Calculations on Au on In's site in ZnInGaO4 in R3m (ordered model, charge +2, no free-carrier scattering, 1e20 defects/cm³) with PBEsol (partly with r2SCAN force constants) + T-matrix and Boltzmann transport (remark: the same calculation in r2SCAN missed its lab check on dopants that give free carriers; the change in the bonds probably reaches beyond the atoms calculated; the real, disordered material conducts heat much less well) yield a mean inverse phonon lifetime at 2 THz from the defect mass difference alone of 20 ns⁻¹. Calculations on O vacancy with added H near the amorphous La2O3/amorphous SiO2 interface (2.4 Å into the amorphous La2O3 from interface 1) with hybrid DFT (HSE06) (remark: one site in one model; the glass itself may hold the carrier; includes a wider rearrangement of the stack; this method missed its lab check) yield a 0/-1 trap level above the valence band edge of amorphous La2O3 of 4.20 eV. Calculations on the band of the torsion of OH bonded to Hf (mixed with the motion of the slab's own bonds; one mode per cell) at the reacting site before the step O-H* + TiCl4 → O-TiCl3* + HCl on hydroxylated monoclinic HfO2(-111), with 2.3 terminal OH and 2.3 bridging OH per nm² (1.3 nm² cell) with r2SCAN+rVV10 (remark: not checked against measurements; less sure, as it couples to atoms that were held) yield an I_IR per cell (E ⊥ surface) of 22 km/mol. Calculations on the band of the antisymmetric Si-C stretch of CH3 bonded to Si (mixed with the rock of CH3 bonded to Si; 2 modes per cell) at the reacting site after the step Si-H* + SiMe3(NMe2) → Si-SiMe3* + HNMe2 on Si(100)-(2×1), with one H on each dimer atom (1.2 nm² cell) with DFT (PBEsol) (remark: the product may have lower forms) yield an average bond length for the stretching mode of 1.877 angstrom. With PBEsol on r2SCAN geometries, we obtain for calcium diffusing by the vacancy mechanism in RhAl in Pm-3m, no. 221 (on Al's site, paired with a vacancy of Al) (remark: not checked against measurements; an upper bound; activation energies built on it missed their lab check) a migration barrier in all three dimensions of 1.99 eV and a peak energy of the highest impurity–vacancy exchange step, measured from the most strongly bound impurity–vacancy pair of 1.39 eV. With harmonic transition-state theory on RPBE//rev-vdW-DF2, we obtain for the reaction Cu(iPr-amd)* → Cu(CH3CH(CH2)NC(CH3)NCH(CH3)CH3)* + H* on Al-terminated θ-CuAl2(001) precovered with 1.1 iPr-amd per nm² (1.83 nm² cell, iPr-amd: N,N'-diisopropylacetamidinate) (remark: may be too fast, as any rise to the separated fragments isn't counted) a log10 of the forward rate constant in s⁻¹ at 200 °C of -3.6, a log10 of the forward rate constant in s⁻¹ at 300 °C of -0.8, a log10 of the forward rate constant in s⁻¹ at 400 °C of 1.1 and a log10 γ (reaction probability per gas-phase collision with the surface, no blocking by the layer, 300 °C) of -2.7. With DD-r2SCAN, we obtain for Sc on Si's site in Si2N2O in Cmc21 (net spin 2 μB at charge +1 and 1 μB at charge 0) (remark: such barriers missed their lab check, and real ones can be far lower) a classical thermal barrier for hole capture from the 1D configuration-coordinate model, starting charge state 0 of 0.00 eV and an activation barrier for capture of a hole at charge 0, Marcus model of 0.00 eV. With HSE06 ΔSCF on r2SCAN+rVV10 geometries, we obtain for a Si atom (bonded to 3 Cl and Si; one of 2 alike) of intact adsorbed Si2Cl6 on bare AlN(10-10) (coverage 1.08 per nm²) (remark: its lab check passed, but had no case like this; at best metastable, as a reacted form is lower; less sure, as electrons probably drifted into a level that the hole pulls down) an E_B(Si 2p3/2) (adsorbate-free surface E_vac = 0, calibrated to one experimental line) of 108.96 eV. Calculations on MoOCl on Mo3Si(110) with Si termination and an O precoverage of 8.9 per nm² (1.35 nm² cell) with r2SCAN+rVV10//rev-vdW-DF2 (remark: the same calculation in rev-vdW-DF2 missed its lab check on clean surfaces; the surface itself rearranges; the layer rearranges into a higher form than its reference, and a lower one may exist; the layer has a lower arrangement that the search missed) yield an adsorption energy E_ads (negative = bound) of -4.99 eV and an adsorption energy penalty vs. the clean surface (positive = weaker binding) of 0.11 eV. With r2SCAN+rVV10, we obtain for a 4-atom Zn cluster on Al(111) (lowest flat-lying form) a r_min(Zn-Zn) within the cluster of 2.55 angstrom, a shortest interatomic distance to Al in the surface of 2.61 angstrom, a sum of the Hirshfeld spin moments of the cluster atoms of 0.0 μ_B and an E_adh (vs. isolated cluster at its as-adsorbed geometry, positive if bound) of 4.87 eV. Calculations on the aqueous cleavage of the Si-Si bond of SiH(OH)2-SiH3 (a cluster model of silicon) by acid hydrolysis with H3O⁺ (3 further explicit waters, etchant at 1 mol/L, direct path with no adduct) with PBE0-D3(BJ)/SMD//B3LYP-D4 (remark: this method missed its lab check; probably too high, as the hydronium must stay beside the bond) yield a Gibbs free energy barrier at 25 °C (largest rise from the reactants or any preceding minimum) of 139.5 kJ mol⁻¹ and a log10 of the reaction rate per bond in 1/s from the Eyring equation at 25 °C with 1 M etchant of -11.6. With rev-vdW-DF2, we obtain for the band of the O-H stretch of weakly hydrogen-bonded OH bonded to Si (one mode per cell) at the reacting site after the step O-HfCl3* + Me2NNH2 → O-HfCl2(NHNMe2)* + HCl (earlier: HfCl4 binds at O-H and loses Cl as HCl) on (101) surface of α-cristobalite SiO2 with 4.9 Q³ silanols/nm² (1.6 nm² cell) (remark: the product may have lower forms) an average bond length for the stretching mode of 0.974 angstrom. Calculations on the gas-phase dissociative electron attachment e⁻ + Co(MeCp)(C4H6) → Co(C4H6)⁻ + MeCp (ligand: butadiene) with B2GP-PLYP-D3(BJ)//ωB97X-D3(BJ) (remark: not checked against measurements; the double hybrid and the other functionals disagree; a ground state's spin is unsure) yield a thermodynamic energy threshold E_thr at 0 K of 5.02 eV. With DFT (r2SCAN), we obtain for an O atom (bonded to 2 Ga and 1 Zn; 2.82 Å from the defect) at an O vacancy holding two H (charge 0; as two H on metals; the missing O was bonded to 3 Ga; nearest metals Ga at 1.9 Å, Ga at 2.1 Å, Ga at 2.6 Å, Ga at 3.0 Å and Ga at 3.4 Å) in amorphous Ga-Zn-O with Ga:Zn = 5:1 (remark: not checked against measurements; a learned potential made the glass; with the core hole its sign may differ) an O 1s binding energy shift without final-state effects, relative to the O average in the defect-free film of -0.01 eV and an O 1s binding energy shift in the initial-state approximation, relative to the same atom without the defect of -0.27 eV. With DFT (r2SCAN), we obtain for an O atom (bonded to 2 Ga and 1 Zn; 2.62 Å from the defect) at an O vacancy holding one H (charge -1; as H on metal; the missing O was bonded to 2 Ga and 1 Zn; nearest metals Ga at 1.4 Å, Zn at 1.8 Å, Ga at 2.2 Å, Ga at 3.1 Å and Ga at 3.2 Å) in amorphous Ga-Zn-O with Ga:Zn = 2:1 (remark: such values missed their lab check; a learned potential made the glass; metals trap two of the electrons) a ¹⁷O quadrupole coupling C_Q (eQV_zz/h) of 4.39 MHz and an asymmetry parameter of the nuclear quadrupole interaction of 0.52. With r2SCAN + T-matrix and Boltzmann transport, we obtain for Ni on B's site in cubic BAs in F-43m (charge +1, no free-carrier scattering, 1e20 defects/cm³) (remark: this method missed its lab check on dopants that give free carriers; rough, as its electronic state depends on the k-points) an average phonon-defect scattering rate at 1.5 THz of 6.5 ns⁻¹, an average phonon-defect scattering rate at 2 THz of 42 ns⁻¹, an average phonon-defect scattering rate at 3 THz of 240 ns⁻¹, an average phonon-defect scattering rate at 4 THz of 160 ns⁻¹, an average phonon-defect scattering rate at 6 THz of 79 ns⁻¹ and an average phonon-defect scattering rate at 8 THz of 84 ns⁻¹. With CCSD(T)//ωB97X-D3(BJ), we obtain for the gas-phase ion-pair formation e⁻ + SbH(NEtMe)2 → SbH(NEtMe)⁻ + NEtMe⁺ (rearranged) + e⁻ (remark: not checked against measurements) a thermodynamic energy threshold E_thr at 0 K of 6.26 eV. With HISS, we obtain for Cr_{Zn} in ZnSe (net spin 4 μB at charge 0 and 5 μB at charge -1) a generalised configuration coordinate offset ΔQ between the 0 and -1 charge states of 2.53 amu^½ Å and a largest shift in atomic position between the relaxed 0 and -1 charge states of 0.09 angstrom. Calculations on an N atom (bonded to 3 Si at 1.77 to 1.81 Å; 1.5 Å from the defect's centre; 1.9 Å into the Si from the interface) at a Si vacancy (charge 0; 2.5 Å into the Si from the interface) in a stack of Si3N4 on Si(001) with HSE06 ΔSCF (remark: atoms' shifts narrowly missed their lab check; one small model of the interface; atoms move off their sites) yield a XPS binding-energy shift of N 1s from the same atom's defect-free value of -0.09 eV. With RPBE//r2SCAN+rVV10, we obtain for the reaction Zn(CF3COO)* + F* → Zn vacancy + ZnF(CF3COO)(g) at a top Zn atom (originally bonded to 5 F) on (110) facet of ZnF2 (1.65 nm² cell) (remark: not checked against measurements) an energy to desorb the etch product of 1.82 eV. With PBEsol ΔSCF on r2SCAN+rVV10 geometries, we obtain for an O atom (bonded to C; O-C 1.14 Å; one of 3 alike) of intact adsorbed Mo(CO)6 on clean β-Ga2O3(010) surface (coverage 0.73 per nm²) (remark: its lab check passed, but had no case like this; the surface is metastable, as it has a lower form) an E_B(O 1s) (adsorbate-free surface E_vac = 0, calibrated to one experimental line) of 539.53 eV and a XPS chemical shift of O 1s from the substrate component of 3.11 eV. With DFT (LDA), we obtain for rutile TiO2 with 1 Mg for Ti and 1 W for Ti in 16 formula units (lowest arrangement found, stress-free, space group Fmm2, the ideal rutile cell's axes a ≤ b, single domain at 0 K and fixed strain) (remark: the same calculation in r2SCAN+rVV10 missed its lab check; functionals disagree over twofold along one direction; functionals disagree on how polar it is; undoped rutile TiO2 comes out much too soft) an average static permittivity ⟨ε_s⟩ of 204, a zero-frequency relative permittivity along a of 180, a static dielectric constant along b of 180 and a static dielectric tensor component ε_cc of 251. Calculations on a Zn atom (bonded to 4 O; 3.89 Å from the defect) at an O vacancy (charge +2; the missing O was bonded to 3 In and 1 Zn; nearest metals In at 2.3 Å, In at 2.5 Å, In at 2.6 Å, In at 2.8 Å and Zn at 2.9 Å) in amorphous In-Zn oxide (In:Zn = 2:1) with HSE06 on r2SCAN geometries (remark: such values missed their lab check; a learned potential made the glass; includes a lasting rearrangement of the glass) yield a C_Q (e²qQ/h) of ⁶⁷Zn of 46.6 MHz. Calculations on gaseous NiMe2 (name: dimethylnickel) with G0W0@ωB97X-D3(BJ)//ωB97X-D3(BJ) (remark: not checked against measurements; a ground state's spin is unsure) yield an ionisation energy of occupied level 1, counted from the highest, degenerate levels grouped of 8.8 eV, an ionisation energy of occupied level 2, counted from the highest, degenerate levels grouped of 9.5 eV, an ionisation energy of occupied level 3, counted from the highest, degenerate levels grouped of 9.9 eV, an ionisation energy of occupied level 4, counted from the highest, degenerate levels grouped of 10.4 eV, an ionisation energy of occupied level 5, counted from the highest, degenerate levels grouped of 10.9 eV and an ionisation energy of occupied level 6, counted from the highest, degenerate levels grouped of 11.0 eV. With ωB97M-V/SMD//B3LYP-D4, we obtain for the reaction of OH⁻ with SiF3-CH2Cl in water that breaks the Si-C bond (cluster model of an as-made or post-plasma low-k film) (3 further explicit waters, etchant at 1 mol/L, associative path) (remark: this method missed its lab check; no saddle was found, so a constrained structure stands in for it; in ωB97M-V/SMD it lies below a neighboring minimum, so is no barrier from that side) a first transition-state free energy with respect to infinitely separated reactants (silicon–oxygen bond formation and hydrogen transfer, 25 °C) of 29.3 kJ mol⁻¹. Calculations on the (Mg_{Al} + Mg_{Al}) complex in θ-Al2O3 (charge +1, spin 3/2, on the Al site with 4 O at a mean 1.77 Å and the Al site with 6 O at a mean 1.93 Å, about C1 symmetry, nucleus: Al with 6 O at 1.88 to 1.93 Å, 1.88 Å from the atom with the most spin) with hybrid DFT (HSE06) (remark: the isotropic part lacks core polarization) yield an isotropic ²⁷Al HFCC of -6.80 MHz and an axial part b of the aluminum-27 hyperfine interaction (A∥ = A_iso + 2b) of 0.45 MHz. Calculations on the recoil ejection of In from the surface of bare bixbyite In2O3(111) (kick 25° from the outward normal at a random open azimuth to the In atom, which has 5 In-O bonds to the surface and lies 0.87 Å below the highest atom, 1.78 nm² cell at 0 K) with HSE06 on r2SCAN geometries (remark: not checked against measurements) yield an unrelaxed removal energy of neutral In (all atoms fixed) of 11.83 eV. Calculations on the SiHI2 adsorbate on the Si termination of NbSi2(10-12) with an existing N(CH3)2 adlayer (3.9 N(CH3)2 nm⁻²) (1.53 nm² cell) with rev-vdW-DF2 (remark: this method missed its lab check on clean surfaces; the surface itself rearranges; a bond is so stretched that an adsorbate may be little more than its pieces; the layer rearranges into a higher form than its reference, and a lower one may exist; an adsorbed state may be short-lived) yield an E_form (ref. HI(g), SiH4(g), H2(g)) of -1.96 eV and an adsorption energy penalty vs. the clean surface (positive = weaker binding) of 0.68 eV. With DFT (r2SCAN), we obtain for Zn_{N} in VN in P-6m2, no. 187 (remark: a structure wasn't relaxed in its final electronic state) a q_Bader(Zn) of -0.35 e, a magnetic moment on the Zn atom of 0.25 μ_B, an Ω_rel of 12.0 Å^3, a closest Zn-V contact of 2.22 angstrom and a closest Zn-N contact of 2.63 angstrom. With DD-PBE0 on HSE06 geometries, we obtain for the (Nb_{Zr} + F_{i}) complex in monoclinic ZrO2 (charge -1, spin 1/2, about C1 symmetry, nucleus: Zr with 7 O at 2.06 to 2.24 Å, 3.42 Å from the atom with the most spin) a spin density integrated over the atom's Voronoi cell of 0.006 electrons. With DFT (r2SCAN), we obtain for P at an W site in a-W4N (mean over sites) (remark: not checked against measurements; a learned potential made the glass) a substitution energy with bulk P and bulk W as reference states of -0.45 eV. With DFT (PBEsol), we obtain for N diffusion along the coincidence interface of Rh(111) with TiN(001) (matched at 16:11 surface cells, rotated by 4.3°, TiN strained by 2.4% and -0.8%) (remark: the same calculation in r2SCAN missed its lab check; an idealized interface) a N interstitial migration barrier along [-101] of 1.25 eV and a N interstitial migration barrier along [1-21] of 1.25 eV.